Computed values

crystal, system, functional, remark, result
aqueous [WCl6]⁻, "octahedral, doublet", ωB97M-V/SMD//B3LYP-D4 with no outer waters, a structure keeps a stray imaginary mode, intrinsic atomic orbital partial charge on tungsten 1.35 e; average net charge per Cl ligand from IAO population analysis -0.39 e; W spin population 0.88
[W(OH)₃(H₂O)₃]⁺ cation in water, "distorted octahedral, triplet", ωB97M-V/SMD//B3LYP-D4 with no outer waters, -, intrinsic atomic orbital partial charge on tungsten 1.77 e; ⟨q_IAO⟩ of the OH ligands -0.47 e; average net charge per water ligand from IAO population analysis 0.21 e; intrinsic atomic orbital (IAO) charge of the most positive hydrogen 0.450 e; W spin population 1.89
[WO(C₃H₄O₃)(OH)₂(H₂O)]⁰(aq), "distorted octahedral, singlet, ligand bound by 1 alcohol O and 1 carboxyl O; ligand, in any protonation state: L-lactate", ωB97M-V/SMD//B3LYP-D4 with no outer waters, -, intrinsic atomic orbital partial charge on tungsten 2.12 e; intrinsic atomic orbital charge on the L-lactate ligand -0.97 e; ⟨q_IAO⟩ of the OH ligands -0.34 e; O(oxo) IAO charge -0.61 e; IAO-derived charge of the aquo ligand 0.14 e; intrinsic atomic orbital (IAO) charge of the most positive hydrogen 0.437 e
[WF₄(OH)(H₂O)]⁰(aq), "doublet state, octahedral geometry", ωB97M-V/SMD//B3LYP-D4 with no outer waters, -, intrinsic atomic orbital partial charge on tungsten 2.18 e; average net charge per F ligand from IAO population analysis -0.56 e; intrinsic atomic orbital (IAO) charge of the hydroxo ligand -0.19 e; IAO-derived charge of the aquo ligand 0.24 e; intrinsic atomic orbital (IAO) charge of the most positive hydrogen 0.463 e; W spin population 0.89
[WO₂(C₂O₄)(OH)₂]²⁻ dissolved in water, "distorted octahedral, singlet, ligand bound by 2 carboxyl O; ligand, in any protonation state: oxalate", ωB97M-V/SMD//B3LYP-D4 with no outer waters, -, intrinsic atomic orbital partial charge on tungsten 2.05 e; intrinsic atomic orbital charge on the oxalate ligand -1.55 e; ⟨q_IAO⟩ of the OH ligands -0.48 e; average oxo ligand charge (IAO) -0.77 e; intrinsic atomic orbital (IAO) charge of the most positive hydrogen 0.397 e
[WO(C₆H₆O₇)(OH)₂]⁰(aq), "distorted octahedral, singlet, ligand bound by 1 alcohol O and 2 carboxyl O, protonated at carboxyl O ×2; ligand, in any protonation state: citrate", ωB97M-V/SMD//B3LYP-D4 with no outer waters, -, intrinsic atomic orbital partial charge on tungsten 2.13 e; intrinsic atomic orbital charge on the citrate ligand -0.88 e; ⟨q_IAO⟩ of the OH ligands -0.32 e; O(oxo) IAO charge -0.60 e; intrinsic atomic orbital (IAO) charge of the most positive hydrogen 0.442 e
[WO₂Cl(OH)₂(H₂O)]⁻ in aqueous solution, "six-coordinate, distorted octahedral, singlet spin state", ωB97M-V/SMD//B3LYP-D4 with no outer waters, -, intrinsic atomic orbital partial charge on tungsten 1.99 e; net charge on the Cl ligand from IAO population analysis -0.70 e; average oxo ligand charge (IAO) -0.74 e; IAO-derived charge of the aquo ligand 0.10 e; ⟨q_IAO⟩ of the OH ligands -0.46 e; intrinsic atomic orbital (IAO) charge of the most positive hydrogen 0.427 e
[WO₂(C₂H₄NO₂)(OH)(H₂O)]⁰(aq), "distorted octahedral, singlet, ligand bound by 1 amine N and 1 carboxyl O; ligand, in any protonation state: glycinate", ωB97M-V/SMD//B3LYP-D4 with no outer waters, -, intrinsic atomic orbital partial charge on tungsten 2.04 e; intrinsic atomic orbital charge on the glycinate ligand -0.38 e; IAO-derived charge of the aquo ligand 0.14 e; average oxo ligand charge (IAO) -0.71 e; intrinsic atomic orbital (IAO) charge of the hydroxo ligand -0.39 e; intrinsic atomic orbital (IAO) charge of the most positive hydrogen 0.436 e
[WO₂(H₂PO₄)(OH)(H₂O)₂]⁰(aq), "distorted octahedral, singlet, ligand bound by 1 phosphoryl O, protonated at phosphoryl O ×2; ligand, in any protonation state: phosphate", ωB97M-V/SMD//B3LYP-D4 with no outer waters, -, intrinsic atomic orbital partial charge on tungsten 2.06 e; H₂PO₄ ligand charge (IAO) -0.56 e; average oxo ligand charge (IAO) -0.69 e; intrinsic atomic orbital (IAO) charge of the hydroxo ligand -0.39 e; average net charge per water ligand from IAO population analysis 0.13 e; intrinsic atomic orbital (IAO) charge of the most positive hydrogen 0.448 e
[WO₂F₄]²⁻ dissolved in water, "octahedral, spin multiplicity 1", ωB97M-V/SMD//B3LYP-D4 with no outer waters, -, intrinsic atomic orbital partial charge on tungsten 2.19 e; average net charge per F ligand from IAO population analysis -0.65 e; average oxo ligand charge (IAO) -0.80 e
[WO₃(OH)]⁻ in aqueous solution, "four-coordinate tetrahedral, total spin 0", ωB97M-V/SMD//B3LYP-D4 with no outer waters, -, intrinsic atomic orbital partial charge on tungsten 2.06 e; average oxo ligand charge (IAO) -0.88 e; intrinsic atomic orbital (IAO) charge of the hydroxo ligand -0.44 e; intrinsic atomic orbital (IAO) charge of the most positive hydrogen 0.421 e
[WO(C₂O₄)(OH)₂(H₂O)]⁰(aq), "distorted octahedral, singlet, ligand bound by 2 carboxyl O; ligand, in any protonation state: oxalate", ωB97M-V/SMD//B3LYP-D4 with no outer waters, -, intrinsic atomic orbital partial charge on tungsten 2.15 e; intrinsic atomic orbital charge on the oxalate ligand -1.17 e; O(oxo) IAO charge -0.55 e; IAO-derived charge of the aquo ligand 0.15 e; ⟨q_IAO⟩ of the OH ligands -0.29 e; intrinsic atomic orbital (IAO) charge of the most positive hydrogen 0.442 e